DFT results

[r2SCAN molecular dynamics] Si(111):H (1 H per top Si) after H → Br exchange at 5.2 sites/nm², recoil ejection of Br from the surface, Br knocked outward at 0° to the surface normal, no atom higher, 1 Br-Si bond to the substrate, 1.15 nm² supercell at 0 K (remark: not checked against measurements): outward kinetic energy left to the Br once it has escaped (estimated after a recoil of 4.904 eV) = 0.26 eV, outward kinetic energy left to the Br once it has escaped (estimated after a recoil of 5.264 eV) = 0.66 eV